DFT results

Formula	Space group	Method	Remark	Result
tetragonal Pb₂VO₄	I4/mmm	r²SCAN	-	calculated minimum direct band gap 0.70 eV
orthorhombic Li₃P₇	P2₁2₁2₁	r2SCANh	-	calculated minimum direct band gap 2.75 eV; crystal density 2.01 g/cm³; E_hull (compound itself excluded from the hull) 4 meV atom⁻¹
rhombohedral RbMg₂Zn₂As₃	R-3m	HSE	-	calculated minimum direct band gap 1.36 eV
La2NdAu3Te3	P-62m	GGA-PBE	4f levels left out	calculated minimum direct band gap 0.63 eV
stannite-type CuZn₂InS₄	-	HSE	-	calculated minimum direct band gap 2.05 eV
tetragonal CsAu₂As	P4/nmm	HSE	-	calculated minimum direct band gap 1.27 eV
hexagonal K₃YIr₂O₉	P6₃/mmc	HSE	-	calculated minimum direct band gap 2.03 eV; crystal density 5.55 g/cm³
monoclinic As₂Se₂S	P2₁	HSE06+D3	-	calculated minimum direct band gap 1.88 eV; crystal density 4.37 g/cm³